Task: estimate the LDA+U result for Ta substituting for Cr in CrO3 (Ama2) (12.5% Ta).
Answer: net spin magnetization integrated over the cell 1 Bohr magnetons and largest atomic spin magnetic moment 0.465 Bohr magnetons

Q: What does DFT (PBE) give for substitutional P on the Se site (site 4 of 5) in MoW3S3Se5 (P3m1) (1 out of 15) (remark: doubtful)?
A: The net spin magnetization integrated over the cell is 0.000 Bohr magnetons and the largest atomic spin magnetic moment is 0.000 Bohr magnetons.

Q: What does PBE+D3 give for substitutional Se on the I site in Sr2H3I (P-3m1) (1 out of 4) (remark: doubtful: the run may have ended in a false, metastable or unconverged electronic or spin state)?
A: The net spin magnetization integrated over the cell is 0.000 Bohr magnetons and the largest atomic spin magnetic moment is 0.000 Bohr magnetons.

Task: estimate the DFT (r2SCAN) result for a neutral Ti self-interstitial in NASICON-type Ti4CaP6O24 (35-atom supercell) (remark: doubtful).
Answer: net spin magnetization integrated over the cell 0.377 Bohr magnetons and largest atomic spin magnetic moment 1.526 Bohr magnetons

Q: What does WC give for substitutional Si on the P site in HfPN3 (Amm2) (1 out of 6) (remark: doubtful)?
A: The net spin magnetization integrated over the cell is 0.197 Bohr magnetons and the largest atomic spin magnetic moment is 0.017 Bohr magnetons.

Task: estimate the PBE+D3(BJ) result for a neutral Mo vacancy (next to 3 Se and 3 Te) in Mo2Se3Te (P3m1) (24-atom cell) (remark: doubtful: the moment doesn't fit the electron count, so bands are partly filled on this k-mesh).
Answer: net spin magnetization integrated over the cell 0.732 Bohr magnetons and largest atomic spin magnetic moment 0.077 Bohr magnetons

Task: estimate the HSEsol result for substitutional Cl on the S site (site 3 of 4) in SnHfS4 (P3m1) (1 out of 16) (remark: doubtful).
Answer: net spin magnetization integrated over the cell 0.500 Bohr magnetons and largest atomic spin magnetic moment 0.064 Bohr magnetons

Task: estimate the mBJ result for substitutional vanadium on the Ti site (site 1 of 2) in Ti2ZrHfS8 (P2/m) (1 out of 4).
Answer: net spin magnetization integrated over the cell 1 Bohr magnetons and largest atomic spin magnetic moment 0.891 Bohr magnetons